Simulation summary

RPBE at r²SCAN's lattice gives N on O's site next to Zr on Al's site in alpha-Al2O3 in R-3c (charge 0, C1 symmetry, local vibrational mode: the only one, mainly a stretch of Zr-N) (remark: its lab check passed, but had no case like this) a harmonic wavenumber of 966 cm-1.
DFT (PBEsol) predicts that the band of the antisymmetric Ge-H stretch of GeH3 bonded to Si (4 modes per cell) at the reacting site after the step Ge2H6(g) → GeH3* + GeH3* (at two neighbouring top atoms (bare Si and bare Si)) on H-terminated Si(111) (apart from the reaction site) (supercell cross-section 1.2 nm²) (remark: the product may have lower forms) has a harmonic wavenumber (intensity-weighted mean) of 2084 cm-1.
DFT (PBEsol) predicts that the band of the Si-O stretch of OH bonded to Hf and Si (mixed with the torsion of OH bonded to Si; 2 modes per cell) at the reacting site after the step O-HfCl3* + H2O → O-HfCl2(OH)* + HCl (earlier: HfCl4 binds at O-H and loses Cl as HCl) on OH-terminated α-cristobalite SiO₂(101) with 4.9 single Si-OH groups per nm² (supercell cross-section 1.6 nm²) (remark: such values missed their lab check in r2SCAN+rVV10; the product may have lower forms) has a harmonic wavenumber (intensity-weighted mean) of 828 cm-1.
r²SCAN+rVV10 gives the band of the symmetric Si-N stretch of NH bonded to two Si (mixed with the motion of the slab's own bonds; one mode per cell) at the reacting site after the step N-H* + SiCl4 → N-SiCl3* + HCl on β-Si3N4(0001) with 6.0 NH2 and 6.0 NH per nm² (1.5 nm² cell) (remark: such values missed their lab check in r2SCAN+rVV10; the product may have lower forms; less sure, as it couples to atoms that were held) a harmonic wavenumber of 769 cm-1 and a harmonic wavenumber with D in place of H of 756 cm-1.
RPBE at r²SCAN's lattice gives Al on Hf's site next to Si on Hf's site in HfZrO4 in Pc (polar orthorhombic phase, Hf and Zr in alternate (001) planes, charge -1, C1 symmetry, local vibrational mode: the 2nd highest of 3, mainly a stretch of O-Si) (remark: its lab check passed, but had no case like this) a harmonic wavenumber of 865 cm-1.
rev-vdW-DF2 gives the band of the antisymmetric W-F stretch of F bonded to Ru and W (the higher in wavenumber of 2 such; one mode per cell) at the reacting site before the step WF5* → WF4* + F* (earlier: WF6 dissociates at its bond to F) on uncovered (0001) face of ruthenium (supercell cross-section 1.0 nm²) (remark: such values missed their lab check in r2SCAN+rVV10) a harmonic wavenumber of 465 cm-1.
r²SCAN+rVV10 predicts that the band of the O-H stretch of OH bonded to Ga (one mode per cell) at the reacting site after the step O-H* + AlMe3 → O-AlMe2* + CH4 on amorphous InGaZnO₄ surface with 6.9 OH groups per nm² (supercell cross-section 1.2 nm²) (remark: such values missed their lab check in r2SCAN+rVV10; one small patch, and a learned potential made the glass; the product may have lower forms) has a harmonic wavenumber of 3800 cm-1, an anharmonic wavenumber (Morse estimate) of 3614 cm-1 and a harmonic wavenumber with D in place of H of 2767 cm-1.
r²SCAN+rVV10 predicts that the band of the Mo-O stretch of O bonded to C and Mo (one mode per cell) at the reacting site after the step W(CO)6 → W(CO)5* + CO* on uncovered (110) face of molybdenum (supercell cross-section 1.1 nm²) (remark: such values missed their lab check in r2SCAN+rVV10; the product may have lower forms) has a harmonic wavenumber of 356 cm-1.
r2SCAN meta-GGA predicts that an indium-for-gallium substitution complexed with a boron-for-gallium substitution (In_Ga–B_Ga) in wurtzite GaN (charge 0, C1 symmetry, local vibrational mode: the 3rd highest of 7 found about its light atoms) (remark: the defect has a further local mode, which wasn't calculated; may lie within the host's longitudinal optical band) has a harmonic wavenumber of 760 cm-1 and a harmonic wavenumber (¹⁰B in place of ¹¹B at the defect's B) of 771 cm-1.
DFT (PBEsol) predicts that the band of the scissor of CH2 bonded to two C (one mode per cell) at the reacting site after the step O-H* + Ru(EtCp)(dmpd) → O-Ru(EtCp)* + Hdmpd (dmpd = 2,4-dimethylpentadienyl) on hydroxylated monoclinic HfO2(-111), with 2.3 terminal OH and 2.3 bridging OH per nm² (1.3 nm² cell) (remark: such values missed their lab check in r2SCAN+rVV10; the product may have lower forms) has a harmonic wavenumber of 1392 cm-1.
r2SCAN meta-GGA predicts that an oxygen monovacancy complexed with a sulfur-for-oxygen substitution (V_O–S_O) in wurtzite ZnO (charge 0, Cs symmetry, local vibrational mode: the 3rd highest of 3, in a phonon gap) (remark: its lab check passed, but had no case like this) has a harmonic wavenumber of 341 cm-1 and a harmonic wavenumber (³⁴S in place of ³²S at the defect's S) of 334 cm-1.
HSE06 at r²SCAN's lattice predicts that a copper-for-gallium substitution complexed with a boron-for-gallium substitution (Cu_Ga–B_Ga) in cubic GaAs (charge -1, Cs symmetry, local vibrational mode: the 2nd highest of 3) has a harmonic wavenumber (64-site cell, one k-point) of 511 cm-1.